| Compound | System | Method | Effective coordination number around O | Average bond length of O [Å] |
|---|---|---|---|---|
| antipolar orthorhombic HfO2 (space group Pbca) in which aluminum substitutes for 3.12% of the cations and hydrogen for 1.56% of the anions | stress-free, one quasi-random Hf31AlO63H cell | r²SCAN+rVV10 | 3.4 | 2.123 |